[ωB97M-V/SMD//B3LYP-D4] oxidation of Ge(GeH₃)₂(SiH₃)-H (a cluster analogue of SiGe) at its Ge-H bond by ethaneperoxoic acid in aqueous media, 3 further explicit waters, etchant at 1 mol/L, one-step oxidation (remark: this method missed its lab check; the change with temperature is unreliable; B3LYP-D4 and ωB97M-V disagree, so the saddle may be misplaced; probably too high, as this functional overestimates saddles with a long O-O bond; ωB97M-V's barriers for Ge and SiGe are far above those from measured etch rates): Gibbs free energy of activation ΔG‡ at 80 °C for the greatest climb from the reactants or any previously reached minimum = 130.7 kJ/mol, base-10 logarithm of the per-bond Eyring rate in s⁻¹ at 80 °C and an etchant concentration of 1 mol L⁻¹ = -6.5
[ωB97M-V/SMD//B3LYP-D4] Si–Si bond scission in SiH(GeH₃)(SiH₃)-SiH₃ (SiGe cluster model) by aqueous F⁻, 3 further explicit waters, etchant at 1 mol/L, associative path (remark: this method missed its lab check; the change with temperature is unreliable): Gibbs free energy of activation ΔG‡ at 80 °C for the greatest climb from the reactants or any previously reached minimum = 121.2 kJ/mol, base-10 logarithm of the per-bond Eyring rate in s⁻¹ at 80 °C and an etchant concentration of 1 mol L⁻¹ = -5.1
[ωB97M-V/SMD//B3LYP-D4] Si nitride Si-N bond cleavage by HF + H₃O⁺ (Si(NH₂)₂(OH)-NHSiH₃ cluster, water as solvent), 3 further explicit waters, etchant at 1 mol/L, its parts already together, associative path (remark: this method missed its lab check; the change with temperature is unreliable; probably overstates the barrier, as another protonated group would leave first; ωB97M-V's Si-N barriers are far below those from measured etch rates): Gibbs free energy of activation ΔG‡ at 80 °C for the greatest climb from the reactants or any previously reached minimum = 35.1 kJ/mol, log10 of the Eyring rate constant per bond (s⁻¹) at 80 °C and 1 M preassociated etchant = 7.7
[ωB97M-V/SMD//B3LYP-D4] Al silicate Al-O scission by HF₂⁻ (Al(OH)₂(H₂O)-OSi(OH)₃ cluster, aqueous phase), 3 further explicit waters, etchant at 1 mol/L, a path on which the metal first binds the new group (remark: this method missed its lab check; the change with temperature is unreliable; the metal has fewer neighbors than in many solids, so may react far more easily than its film; the metal may hold too few waters; ωB97M-V's barriers on metals are below measured ones; forms with a further bridge, which can be much lower, were left out): Gibbs free energy of activation ΔG‡ at 80 °C for the greatest climb from the reactants or any previously reached minimum = 61.1 kJ/mol, base-10 logarithm of the per-bond Eyring rate in s⁻¹ at 80 °C and an etchant concentration of 1 mol L⁻¹ = 3.8
[ωB97M-V/SMD//B3LYP-D4] reaction in water in which HF, acting with H₃PO₄, cleaves the Si–O bond of a SiF₃-OSi(OH)₃ cluster used to model SiO₂, 3 further explicit waters, etchant at 1 mol/L, its parts already together, associative path (remark: this method missed its lab check; the change with temperature is unreliable): Gibbs free energy of activation ΔG‡ at 80 °C for the greatest climb from the reactants or any previously reached minimum = 47.4 kJ/mol, log10 of the Eyring rate constant per bond (s⁻¹) at 80 °C and 1 M preassociated etchant = 5.9, Gibbs free energy of activation ΔG‡ at 160 °C for the greatest climb from the reactants or any previously reached minimum = 66.1 kJ/mol, log10 of the Eyring rate constant per bond (s⁻¹) at 160 °C and 1 M preassociated etchant = 5.0
[ωB97M-V/SMD//B3LYP-D4] Si-O scission by HF₂⁻(aq) in Si(OH)₃-OTi(OH)₃ (Ti silicate cluster), 3 further explicit waters, etchant at 1 mol/L, associative path (remark: this method missed its lab check; the change with temperature is unreliable; the metal has fewer neighbors than in many solids, so may react far more easily than its film; the metal may hold too few waters; forms with a further bridge, which can be much lower, were left out): Gibbs free energy of activation ΔG‡ at 80 °C for the greatest climb from the reactants or any previously reached minimum = 57.5 kJ/mol, base-10 logarithm of the per-bond Eyring rate in s⁻¹ at 80 °C and an etchant concentration of 1 mol L⁻¹ = 4.4
[ωB97M-V/SMD//B3LYP-D4] the aqueous cleavage of the Si-O bond of Si(OSiH3)F2-OSiH3 (a cluster model of SiO2) by H3PO4 with H3O⁺, 3 further explicit waters, etchant at 1 mol/L, its parts already together, associative path (remark: this method missed its lab check; the change with temperature is unreliable): Gibbs free energy of activation ΔG‡ at 80 °C for the greatest climb from the reactants or any previously reached minimum = 73.1 kJ/mol, log10 of the Eyring rate constant per bond (s⁻¹) at 80 °C and 1 M preassociated etchant = 2.1, Gibbs free energy of activation ΔG‡ at 160 °C for the greatest climb from the reactants or any previously reached minimum = 89.3 kJ/mol, log10 of the Eyring rate constant per bond (s⁻¹) at 160 °C and 1 M preassociated etchant = 2.2
[ωB97M-V/SMD//B3LYP-D4] aqueous-phase silicon–nitrogen bond scission by two HF in silicon nitride modeled as the Si(NHSiH₃)₂(OH)-NHSiH₃ cluster, 3 further explicit waters, etchant at 1 mol/L, its parts already together, associative path (remark: this method missed its lab check; the change with temperature is unreliable; ωB97M-V's Si-N barriers are far below those from measured etch rates): Gibbs free energy of activation ΔG‡ at 80 °C for the greatest climb from the reactants or any previously reached minimum = 50.5 kJ/mol, log10 of the Eyring rate constant per bond (s⁻¹) at 80 °C and 1 M preassociated etchant = 5.4